Calculated properties

N2 adsorbed on Ru(0001) precovered with 1.9 chd per nm², 1.59 nm² cell, chd: 1,3-cyclohexadiene / optB88-vdW//rev-vdW-DF2 (remark: the same calculation in rev-vdW-DF2 missed its lab check on clean surfaces; the clean surface's cell may differ in width) / adsorption energy penalty vs. the clean surface (positive = weaker binding): -0.13 eV
reaction Rh(CH2CHCHCH2)(Cp)* → Rh(cyclo[CCHCHCHCH])(CH2CHCHCH2)* + H* on Rh(111) precovered with 5.7 NH per nm², A = 1.57 nm² / harmonic transition-state theory on optB88-vdW//rev-vdW-DF2 (remark: the same calculation in rev-vdW-DF2 missed its lab check on clean surfaces' barriers; an adsorbate's ring lies on the surface, and has nearly left its metal; an adsorbed state may be short-lived; may be too fast, as any rise to the separated fragments isn't counted) / log10 kf(200 °C) in s⁻¹: 8.5 / log10 kf(300 °C) in s⁻¹: 9.3 / log10 kf(400 °C) in s⁻¹: 9.9
La-substituted Pbca Hf0.5Zr0.5O2 (antipolar orthorhombic), La/(all cations) = 12.5%, compensating O vacancy site fraction = 3.12%, coherent with the (001) plane of the polar phase at +2% biaxial strain, in its own most stable orientation, one SQS supercell (Hf14Zr14La4O62) / HSE06 on r²SCAN+rVV10 geometries (remark: not checked against measurements; the polar phase is strongly distorted) / energy relative to the polar orthorhombic Pca2_1 film: 0.9 meV per formula unit
an extra K atom in amorphous Pd80Si20, relaxed from the largest voids, mean over sites / r2SCAN (remark: not checked against measurements; a learned potential made the glass) / solution energy referenced to bulk K: 1.72 eV / E_sol(TS) of the lowest-barrier hop, ref. bulk K: 3.01 eV
zirconium disilicide (space group Cmcm, no. 63), Pd substituting for Si (Pd_Si), lowest-energy inequivalent site / RPBE on r²SCAN geometries (remark: not checked against measurements) / Pd impurity formation energy, referenced to bulk Pd and bulk Si: -0.61 eV
Co impurity at the fcc Ir Σ9 (114)[1-10] symmetric tilt GB, 0.8 solute atoms/nm² / RPBE (remark: the same calculation in r2SCAN missed its lab check; a lower structure may exist) / min. E_seg, E(most stable segregation site) − E(most stable site in bulk Ir): -0.26 eV
amorphous In-Ga oxide (In:Ga = 2:1), O atom (bonded to 3 In and 1 Ga; to 2 In and 1 Ga without the defect; 3.10 Å from the defect) at an O vacancy holding one H (charge -1; as H on metal; the missing O was bonded to 1 In and 2 Ga; nearest metals In at 1.5 Å, Ga at 2.1 Å, Ga at 2.1 Å, In at 3.2 Å and Ga at 3.4 Å) / HSE06 on r²SCAN geometries (remark: such values missed their lab check; a learned potential made the glass; the structure isn't a minimum in HSE06; it may ionize in a larger cell; metals trap two of the electrons, and in HSE06 such forms are almost never as stable as charge +1) / electric quadrupole coupling constant C_Q of the O-17 nucleus: 3.00 MHz
zirconium (space group P63/mmc, no. 194), substitutional In atom (In_Zr) / PBEsol on r²SCAN geometries (remark: not checked against measurements) / solution energy of In relative to bulk In: -0.82 eV
gaseous SiMe2, name: dimethylsilicon / binary-encounter-Bethe (BEB) theory on G0W0 levels//ωB97X-D3(BJ) (remark: not checked against measurements) / total electron ionization cross section at 10 eV: 0.477 Å² / total electron ionization cross section at 12 eV: 1.12 Å² / total electron ionization cross section at 15 eV: 2.28 Å² / total electron ionization cross section at 20 eV: 4.88 Å² / total electron ionization cross section at 30 eV: 8.17 Å² / total electron ionization cross section at 50 eV: 10.4 Å²
Al at the coherent interface of Ir(111) with Ru(0001), one solute atom per 0.77 nm², matched at 1:1 surface cells, rotated by 0°, Ru strained by 0.5% and 0.5% / PBEsol (remark: the same calculation in r2SCAN missed its lab check; an idealized interface, with no sites tried inside the Ru; the conductor would break within itself first) / Rice-Wang embrittlement energy per solute atom, signed negative for embrittlers and positive for cohesion enhancers, solute ending up on the Ru fracture surface: 0.70 eV
gas-phase reaction Hf(N(CH3)2)3Cp + cyclo[CH2SiH2CH2SiH2] → Hf(CH2SiH2CH2SiH2(cyclo[CHCHCHCHCH]))(N(CH3)2)3, second reactant: a molecular model of a carbosilane ring of two Si; surface modeled: a low-k organosilicate / ωB97M-V//ωB97X-D3(BJ) (remark: not checked against measurements) / enthalpy change of the reaction at 298 K: 45.3 kJ/mol / ΔrG(100 °C, 1 bar): 107.6 kJ/mol / ΔrG(200 °C, 1 bar): 125.7 kJ/mol / ΔrG(300 °C, 1 bar): 143.9 kJ/mol / ΔrG(400 °C, 1 bar): 162.1 kJ/mol
diamond-cubic germanium (space group Fd-3m, no. 227), C–H complex (C_Ge–H_i), at the measured lattice, charge 0, spin 1/2, about C3v symmetry, nucleus: Ge with 4 Ge at 2.41 to 2.45 Å, 2.41 Å from the atom with the most spin, mean of 3 alike / r²SCAN on HSE06 geometries (remark: the isotropic part lacks core polarization) / a_iso(⁷³Ge): 0.95 MHz / ⁷³Ge axial hyperfine parameter b (defined by A∥ = a + 2b): -0.74 MHz
(0001)-oriented β-Si3N4 with surface concentrations of 6.0 × 10¹⁴ OH/cm² and 6.0 × 10¹⁴ NH/cm², surface N atom (bonded to 2 H and 2 Si; donating 2 H bonds to O; 1.3 Å below the adsorbate-free surface's top heavy atom) beside intact adsorbed WF6, areal coverage of 0.67 per square nanometer / r²SCAN ΔSCF on r²SCAN+rVV10 geometries (remark: its lab check passed, but had no case like this; the surface is metastable, as it has a lower form; a bond of the surface opens) / N 1s binding energy (referenced to the vacuum level of the adsorbate-free surface, calibrated to one measured line): 405.68 eV / N 1s chemical shift referenced to the substrate's own N 1s line: 2.85 eV / N 1s initial-state shift vs. the substrate line: 2.17 eV / final-state component of the N 1s CLS (referenced to the substrate line): 0.68 eV
Y2O3 glass, one He atom, lowest-energy site in one cell, centered 1.78 Å from the nearest atom of the pristine glass, shortest contact He–O 2.42 Å / r²SCAN+rVV10 (remark: not checked against measurements; a learned potential made the glass; bonds of the glass change; counted from a lower form of the glass) / solution energy E_sol (gas-phase reference, negative = bound): 0.24 eV / ΔZPE of dissolution: 0.05 eV
rutile germanium(IV) oxide, K interstitial defect (K_i), minimum-energy geometry along the jump path / HSE06 (remark: not checked against measurements) / relaxation volume (charge state +1, electron reservoir at the VBM): 27.1 Å3 / relaxation volume at charge +1, Fermi level at the bottom of the conduction band: 35.5 Å3
α-cristobalite SiO2(101) with a single-silanol density of 4.9 nm⁻², band of the antisymmetric N-C stretch of CH3 bonded to N (mixed with the rock of CH3 bonded to N; one mode per cell) at the reacting site after the step O-Hf(C5H5)(NMe2)2* → O-HfH(C5H5)(NMe2)* + MeN=CH2 (earlier: HfCp(NMe2)3 binds at O-H and loses NMe2 as HNMe2), simulation cell of 1.6 nm² / rev-vdW-DF2 (remark: not checked against measurements; the product may have lower forms) / IIR per cell (E ⊥ surface): 22 km/mol